crystal, space group, system, functional, remark, result
theta-Al2O3, C2/m, "N on O's site next to interstitial H, charge -1, spin 1/2, on the O site with 3 Al at a mean 1.83 Å, about Cs symmetry, nucleus: O with 4 Al at 1.84 to 2.00 Å, 2.38 Å from the atom with the most spin, mean of 2 alike", HSE06 hybrid DFT, this charge is never the stable one, net p spin on the atom (in its PAW sphere) 0.016 electrons
[Hg(SO4)2(H2O)4]2- in aqueous media, -, "octahedral, singlet, ligand bound by 2 sulfuryl O; ligand, in any protonation state: sulfate", ωB97M-V/SMD//B3LYP-D4 with no outer waters, -, HOMO energy -9.678 eV; LUMO energy (may be a diffuse state) 0.118 eV; continuum solvation energy -830.2 kJ/mol; dipole moment (about the center of mass) 19.44 D
TaC (tantalum monocarbide), Fm-3m, "palladium diffusion via vacancies, on C's site, paired with a vacancy of C, rich limits set by the pure elements or spontaneous vacancies, ignoring other compounds", PBEsol on r2SCAN geometries, the same calculation in r2SCAN missed its lab check; diffusion in real samples may be far faster, activation energy of diffusion with equilibrium vacancies (Ta-rich) 3.08 eV; activation energy of diffusion with equilibrium vacancies (C-rich) 3.51 eV
GaAl3P4, P-43m, "ruthenium-for-aluminum substitution, an ordered alloy", DD-RSH-CAM, -, "distance from the Ru atom to its nearest neighbour, P (charge -2) 2.36 Å; displacement of the Ru atom from the lattice site (charge -2) 0.00 Å"
"SiMe3Cl adsorbed on zinc-blende ZnS(110), with one H2S for each top Zn, a third of them split into SH and H", -, "coverage 0.82 per nm², intact", RPBE-D3//r2SCAN+rVV10, not checked against measurements, adsorption energy (negative if bound) -0.42 eV
a shorted capacitor of polar (Pca21) Hf0.5Zr0.5O2 (001) between W(110) electrodes, -, "8 cation planes thick, ordered alloy, bcc W strained to fit the film, abrupt single-domain model, polarization counted from cubic fluorite, with Pt in place of the metal of the electrode's first plane at its top interface, polarized toward the top interface, at the interface that the polarization points away from", r2SCAN+rVV10, not checked against measurements; an electrode reconstructed, areal density of contacts from the film's Hf to the electrode's W 13.9 per nm²; shortest length of contacts from the film's Hf to the electrode's W 2.97 Å; mean length of contacts from the film's Hf to the electrode's W 3.50 Å
polar orthorhombic (Pca21) HfO2 with Ba on 6.25% of the cation sites and Mo on 6.25% of the cation sites, -, "stress-free, one quasi-random Hf28Ba2Mo2O64 cell, uniform polarization reversal with oxygen crossing the cation planes, through Pbcm", HSE06 on r2SCAN+rVV10 geometries, not checked against measurements, switching barrier 152.5 meV per formula unit
N/InP(110) with 4.1 N atoms nm⁻² adsorbed on the originally clean surface, -, "reaction NH3(g) → N(surface) + 3/2 H2(g), 1.47 nm² cell", rev-vdW-DF2//r2SCAN+rVV10, "r2SCAN+rVV10 missed its lab check on metals; a rebuilt layer, which a real surface needn't reach", mean reaction energy (from zero up to this coverage) 0.95 eV
"Si(100)-(2×1), with one F on each dimer atom", -, "etch step (*Si)2(*SiF)SiF → the surface without it + SiF2(g) (SiF2 leaving, with its neighbour's F; doped with As; As in place of a subsurface Si, two bonds from the site), 1.18 nm² cell", r2SCAN+rVV10, "a state is metallic, and so sensitive to the k-mesh; the saddle may be that of another motion", zero-point correction to the activation barrier -0.12 eV
amorphous In-Zn-O with In:Zn = 2:1, -, "Zn atom (bonded to 4 O; 3.93 Å from the defect) at an O vacancy with one H 2.5 Å away (charge -1; as H on metal; the missing O was bonded to 4 In; the metals nearest to the vacant site are In at 1.6 Å, In at 1.9 Å, In at 2.4 Å, In at 2.6 Å and Zn at 3.6 Å)", HSE06 on r2SCAN geometries, "such values missed their lab check; a learned potential made the glass; it may ionize in a larger cell; metals trap two of the electrons, and in HSE06 such forms are almost never as stable as charge +1", quadrupole coupling C_Q of ⁶⁷Zn -14.2 MHz
the gas-phase dissociative ionization e⁻ + Ga(NMe2)3 → Ga(NMe2)2 + NMe2⁺ (rearranged) + 2 e⁻, -, -, PBE0-D3(BJ)//ωB97X-D3(BJ), not checked against measurements, thermochemical threshold energy at 0 K 8.89 eV
overlayer of I adatoms on the Al/Cu-terminated θ-phase CuAl2(101) surface, -, 1.41 nm² cell, RPBE//rev-vdW-DF2, not checked against measurements; the surface itself rearranges, "mean formation energy per adsorbate (5.7 per nm², against I2(g)) -1.17 eV; mean formation energy per adsorbate (7.1 per nm², against I2(g)) -0.93 eV"
normal spinel magnesium aluminum oxide, -, "palladium-for-aluminum substitution, in the growth that favours it most, with chemical potentials relative to the elements of -0.08 eV for Pd and -6.77 eV for Al", r2SCAN with HSE06 band edges, not checked against measurements, formation energy with Fermi level at valence band top (charge +1) -2.06 eV; formation energy with Fermi level at valence band top (charge 0) 1.13 eV; formation energy with Fermi level at valence band top (charge -1) 5.10 eV; formation energy with Fermi level at valence band top (charge -2) 10.90 eV; formation energy with Fermi level in mid gap 1.13 eV
neutral aqueous hydrolysis of Hf(OH)3–OHf(OH)3 (a cluster mimicking HfO2) at the Hf–O bond, -, "1 further explicit water, in pure water, hydrolysis", ωB97M-V/SMD//B3LYP-D4, "this method missed its lab check; the metal has fewer neighbors than in many solids, so may react far more easily than its film; the metal may hold too few waters; ωB97M-V's barriers on metals are below measured ones; forms with a further bridge, which can be much lower, were left out", gas-phase electronic part of the Gibbs energy barrier at 25 °C 65.9 kJ/mol; continuum solvation part of the Gibbs energy barrier at 25 °C -17.6 kJ/mol; zero-point part of the Gibbs energy barrier at 25 °C -1.8 kJ/mol; thermal enthalpy part of the Gibbs energy barrier at 25 °C -1.1 kJ/mol; entropic (-TΔS) part of the Gibbs energy barrier at 25 °C 0.7 kJ/mol
adsorbed Hf(HBr)(NH2)Br3 on Hf/N-terminated HfN(100), -, -, rev-vdW-DF2, -, net Bader charge on the adsorbate -0.85 e; work function change on adsorption (one adsorbate per 1.03 nm²) 0.07 eV; highest harmonic wavenumber of the adsorbate 3405 cm-1
reactant complex of the gas-phase oxygen transfer Ir(Me-amd)(CO) + N2O → IrO(Me-amd)(CO) + N2, -, "singlet; Me-amd: N,N'-dimethylacetamidinate", PBE0-D3(BJ)//ωB97X-D3(BJ), not checked against measurements; strong spin-orbit coupling is left out, enthalpy at 298 K relative to the separated reactants -132.6 kJ/mol
CoSi (cobalt monosilicide), P213, "free-standing (100) slab, 1.1 nm thick,, 20 atomic layers, both faces Co/Si-terminated and cut 0.87 Å above the next Co/Si layer, with 5.2 N atoms/nm² adsorbed in an ordered layer on the top face, 300 K, current along the more conductive in-plane <100> axis, by projection on atomic spheres", r2SCAN meta-GGA, "magnetic here, unlike the bulk, perhaps spuriously; functionals differ widely on its moments; the adsorbed layer is unstable against desorbing as molecules", "share of the ballistic conductance (layer 12 from the top, Co) 9.3 %; share of the ballistic conductance (layer 13 from the top, Co) 8.9 %; share of the ballistic conductance (layer 14 from the top, Si) 0.7 %; share of the ballistic conductance (layer 15 from the top, Si) 0.6 %; share of the ballistic conductance (layer 16 from the top, Co) 7.6 %; share of the ballistic conductance (layer 17 from the top, Co) 14.3 %"
CH3 adsorbed on the CH3CH(CH3)O-precovered Al-terminated Al3Ti(110) surface (3.6 CH3CH(CH3)O/nm²), -, 1.4 nm² cell, rev-vdW-DF2, -, net Bader charge on the adsorbate -0.74 e; work function change on adsorption 0.11 eV; highest harmonic wavenumber of the adsorbate 3035 cm-1
wurtzite BeO, P63mc, "La on Be's site, charge +1", r2SCAN meta-GGA, -, on-site force constant of La (softest direction) 25.6 eV/Å²; on-site force constant of La (intermediate direction) 25.6 eV/Å²; on-site force constant of La (stiffest direction) 31.1 eV/Å²
amorphous In-Ga-O with In:Ga = 3:1, -, "O atom (bonded to 4 In at 2.04 to 2.32 Å), defect-free, quenched sample 8", LAK on r2SCAN geometries, such values missed their lab check; a learned potential made the glass, quadrupole coupling C_Q of ¹⁷O -3.11 MHz
a-InGaZnO4 obtained at a quenching rate of 3 K ps⁻¹, -, "O atom (bonded to 1 In and 2 Ga; 3.37 Å from the defect) at interstitial H (charge +1; as a hydroxyl; nearest metals Ga at 2.4 Å, Zn at 2.5 Å, In at 2.9 Å, Zn at 3.0 Å and Ga at 3.3 Å)", HSE06 on r2SCAN geometries, such values missed their lab check; a learned potential made the glass, quadrupole coupling C_Q of ¹⁷O -4.31 MHz
monoclinic HfO2, P21/c, "Sc on Hf's site next to Si on Hf's site, charge 0, spin 1/2, about C1 symmetry", HSE06 hybrid DFT, "a lower, rearranged state exists", net spin on all the Hf atoms -0.02 electrons; net spin on all the O atoms 1.02 electrons; net spin on all the Sc atoms 0.00 electrons; net spin on all the Si atoms 0.00 electrons
Ni(dmap) adsorbed on Ni/Si-terminated NiSi(111) precovered with 10.4 O per nm², -, "1.54 nm² cell, dmap: 1-dimethylamino-2-propoxide", rev-vdW-DF2, the surface itself rearranges; the layer rearranges into a lower form than its reference; the layer has a lower arrangement that the search missed; may include a further rebuilding of the surface, shortest bond from adsorbate Ni to surface Si 2.21 Å; shortest bond from adsorbate Ni to surface Ni 2.53 Å; shortest bond from adsorbate O to surface Si 1.70 Å; longest C-C bond length within the adsorbate 1.52 Å; Ni-O bond length within the adsorbate 2.03 Å; C-O bond length within the adsorbate 1.45 Å
pristine p(2×2)-reconstructed Ge(100) with buckled dimers, -, "O atom (bonded to O, and to Ge of the surface; one of 2 alike) of intact adsorbed O2, coverage 0.78 per nm²", PBEsol ΔSCF on r2SCAN+rVV10 geometries, "at best metastable, as a reacted form is lower; less sure, as electrons probably drifted into a level that the hole pulls down", "core-level O 1s binding energy (from the vacuum level of the adsorbate-free surface, calibrated to one measured line) 535.89 eV"
excess sulfur atom in a-TaN, -, "mean over cells, without zero-point energy", r2SCAN meta-GGA, "not checked against measurements; the glass itself settled at a saddle, which makes this unsure; one hop may have a higher saddle; leaves out a cell with no converged saddle; for H in metallic glasses such barriers are mostly above the measured ones; a learned potential made the glass", "activation energy of permeation (per atom, from triplet S2 gas) 3.15 eV"
Rh-segregated Cu(111)/Ru(0001) coincidence interface, -, "one solute atom per 0.72 nm², matched at 13:12 surface cells, rotated by 16.1°, Ru strained by -2.7% and -2.7%", DFT (PBEsol), "the same calculation in r2SCAN missed its lab check; an idealized interface, with no sites tried inside the Ru; the conductor would break within itself first", Rice-Wang change in the work of separation per solute atom (negative if embrittling) (solute on the Cu fracture surface) 0.22 eV
SiCl2OC(CH3)(CHC(CH3)(O))* → SiClOC(CH3)(CHC(CH3)(O))* + Cl* on Co/Si-terminated CoSi2(110), -, -, harmonic transition-state theory on rev-vdW-DF2, this method missed its lab check on barriers, "log10 of the forward rate constant in s⁻¹ (200 °C) 10.2; log10 of the forward rate constant in s⁻¹ (300 °C) 10.6; log10 of the forward rate constant in s⁻¹ (400 °C) 10.9; log10 of the backward rate constant in s⁻¹ (300 °C, per site at unit coverages) 10.3"
"amorphous multicomponent oxide with In, Ga and Zn cations in a mole ratio of 2:3:1", -, "O atom (bonded to 3 In and 1 Ga; to 2 In and 1 Ga without the defect; 2.63 Å from the defect) at an O vacancy holding one H (charge +1; as H on metal; the missing O was bonded to 1 In, 2 Ga and 1 Zn; nearest metals Ga at 1.8 Å, Zn at 2.2 Å, In at 2.4 Å, Ga at 3.1 Å and Zn at 3.5 Å)", r2SCAN meta-GGA, such values missed their lab check; a learned potential made the glass; includes a lasting rearrangement of the glass, quadrupole coupling C_Q of ¹⁷O -4.16 MHz; field-gradient asymmetry η 0.84
"H2* dissociation to 2 H* on NiSi2(111) (Si-terminated, 15.6 Si/nm² precoverage)", -, 1.15 nm² cell, rev-vdW-DF2, this method missed its lab check on clean surfaces' barriers, "activation barrier from the adsorbed reactant 0.96 eV; reverse activation barrier from the separately adsorbed products 1.21 eV; energy of the transition state relative to the gas-phase reactant 0.92 eV; energy of the transition state less that on the clean surface, both relative to the gas 0.17 eV"
α-cristobalite SiO2(101) with 4.9 single silanols per nm², -, "etch step (*CH2)SiF3 + HF(g) + H2O(g) → *CH3 + H2O(g) + SiF4(g) (HF breaking the last Si-C back bond, with H2O as the proton's relay), 1.63 nm² cell", r2SCAN+rVV10, -, zero-point correction to the activation barrier (from the adsorbed state) -0.07 eV; zero-point correction to the transition-state energy (relative to the separated reactants) 0.11 eV; zero-point correction to the co-adsorption energy of both molecules before reaction 0.18 eV; zero-point correction to the reaction energy (from the separated reactants to the separated products) 0.07 eV
shorted FeCAP made of (111)-oriented Pca21 Hf0.5Zr0.5O2 and Ru(0001) electrodes, -, "6 cation planes thick, ordered alloy, hcp Ru strained to fit the film, abrupt single-domain model, polarization counted from cubic fluorite, with Pt in place of the metal of the electrode's first plane at its top interface, polarized toward the top interface", TASK on r2SCAN+rVV10 geometries, not checked against measurements, shift of the top interface's electron barrier from the unmodified interface's 0.09 eV
F diffusion along the coincidence interface of W(001) with TiN(001), -, "matched at 8:9 surface cells, rotated by 45°, TiN strained by -0.2% and -0.2%", RPBE, the same calculation in r2SCAN missed its lab check; an idealized interface, migration barrier of the pair of substitutional F and a vacancy on W sites (along [010]) 3.32 eV; migration barrier of the pair of substitutional F and a vacancy on W sites (along [-100]) 3.32 eV; migration barrier of the interstitial F (along [010]) 2.08 eV; migration barrier of the interstitial F (along [-100]) 2.08 eV